Mo1 V3 W1 (Cmcm, orthorhombic) by optB88-vdW (remark: doubtful: it includes the strain energy of another functional's geometry) => mixing enthalpy with respect to I4/mmm V₃W₂ and I4/mmm V₃Mo₂ 2.269 meV/atom